When scandium manganese germanide (Sc2MnGe2) in P4/mbm is calculated with DFT-HSE06 (remark: not the ground state; doubtful: it includes the strain energy of another functional's geometry), the formation energy per atom is -0.7 eV atom⁻¹.

We ran PET-OMat-S (machine-learned potential) on Sr2Ca2MgAg in P-1 and found that its formation energy per atom is -0.1 eV atom⁻¹.

We ran DFT-HSE06 on the Cu-Co-Ni compound Cu2Co8Ni in C2/m (remark: doubtful: the cell isn't fully relaxed) and found that its formation energy per atom is -0.1 eV atom⁻¹.

When the Ta-Co-Ni compound TaCo2Ni in I-4m2 is calculated with OFR2 (remark: doubtful: it includes the strain energy of another functional's geometry), the formation energy per atom is -0.2 eV atom⁻¹.

When zirconium carbide (Zr6C5) in C2/m is calculated with DFT-HSE06 (remark: doubtful: it includes the strain energy of another functional's geometry), the formation energy per atom is -1.0 eV atom⁻¹.

When MgBeSi2AsP3 in P1 is calculated with PET-OMAD-S (machine-learned potential), the formation energy per atom is -0.3 eV atom⁻¹.

We ran DFT-r2SCAN on barium iridium oxide (Ba2Ir3O8) in C2/m and found that its formation energy per atom is -1.6 eV atom⁻¹.

We ran r2SCAN-L on HfPd2P2 in P-3m1 and found that its formation energy per atom is -0.7 eV atom⁻¹.

We ran DFT-r2SCAN on the Rh-Pd-Ni-Al compound RhPdNiAl in F-43m (remark: doubtful: it includes the strain energy of another functional's geometry) and found that its formation energy per atom is -0.5 eV atom⁻¹.

When barium gold arsenide (BaAu4As2) in C2/m is calculated with DFT-PBEsol, the formation energy per atom is -0.3 eV atom⁻¹.

When In5S7 in C2/m is calculated with DFT-HSE06 (remark: doubtful: it includes the strain energy of another functional's geometry), the formation energy per atom is -0.6 eV atom⁻¹.

We ran DFT (LDA) on ordered GeMgSe1.5Te0.5 in Cm (remark: doubtful: it includes the strain energy of another functional's geometry) and found that its formation energy per atom is -0.6 eV atom⁻¹.

We ran DFT-HSE06 on BiSO3F in P2_1/m (remark: doubtful: it includes the strain energy of another functional's geometry) and found that its formation energy per atom is -1.5 eV atom⁻¹.

We ran DFT-r2SCAN on FrAsH in C2/m and found that its formation energy per atom is -0.4 eV atom⁻¹.

We ran SCAN on MgSiPAs in Cc (remark: doubtful: it includes the strain energy of another functional's geometry) and found that its formation energy per atom is -0.5 eV atom⁻¹.

We ran PET-OMAD-S (machine-learned potential) on barium tin nitride (Ba3SnN) in P6_3/mmc and found that its formation energy per atom is -0.6 eV atom⁻¹.

We ran HSE06+D3(BJ) on a sheet of GeP in R3m (1 layer) (remark: doubtful: it includes the strain energy of another functional's geometry) and found that its formation energy per atom is 0.1 eV atom⁻¹.

We ran SG4 on calcium magnesium arsenide (CaMg5As4) in P-3m1 (remark: doubtful: it includes the strain energy of another functional's geometry) and found that its formation energy per atom is -0.7 eV atom⁻¹.

We ran PET-OMat-S (machine-learned potential) on the Ta-Ir compound TaIr in I4_1/amd and found that its formation energy per atom is -0.5 eV atom⁻¹.

We ran GAM on vanadium trifluoride in Pnma (remark: doubtful: it includes the strain energy of another functional's geometry) and found that its formation energy per atom is -2.9 eV atom⁻¹. In the lab, VF3 (R-3c) shows a formation enthalpy of -1297 kJ/mol (298.15 K).

We ran rev-vdW-DF2 on NbPtS2TeSe in P1 (remark: doubtful: it relaxed to a cell whose proportions differ from the given one's by over 8%) and found that its formation energy per atom is -0.6 eV atom⁻¹.

We ran DFT-PBEsol on hafnium tantalum tungsten carbide (Hf5TaW2C8) in P2/m and found that its formation energy per atom is -0.7 eV atom⁻¹.

When ordered Zn0.25Cd0.75Se2 in R-3 is calculated with DFT (LDA), the formation energy per atom is -0.3 eV atom⁻¹.

When Ge5Te6 in C2/m is calculated with DFT-PBEsol, the formation energy per atom is -0.1 eV atom⁻¹.